Computed values

DFT (PBEsol) run on La2Ru6InSi3 in Pmm2, +1.5% [001] uniaxial strain finished: theoretical bandgap energy = 0.0 eV
PBE0@PBE run on hexagonal WO3 in P6/mmm finished: theoretical bandgap energy = 2.8 eV [observed: WO3 (hexagonal, P6/mmm): optical gap = 3.17 eV (nanostructure, hydrothermal nanosheet film grown with 20% ethanol, UV-Vis Tauc plot)]
HSE06@PBE run on Sr2PtSeO6 in I4/m finished: theoretical bandgap energy = 1.2 eV
DFT (PBE) run on YInSc2O6 in R32, at 8 GPa finished: theoretical bandgap energy = 2.3 eV
PBEsol+D3 run on ordered Ga0.4Al0.6P0.6As0.4 in R3m finished: theoretical bandgap energy = 1.2 eV
DFT (PBEsol) run on Mn2FeCo in Immm, (001)-plane biaxial strain: +1.6% finished: theoretical bandgap energy = 0.0 eV
DFT (PBE) run on ordered Si0.5Ge0.5O2 in P2_1 finished: theoretical bandgap energy = 4.3 eV
HSE06@PBE run on ordered SnSe0.5S1.5, two-dimensional (2D) nanosheet, in-plane strain: +0.75%, biaxial finished: theoretical bandgap energy = 2.0 eV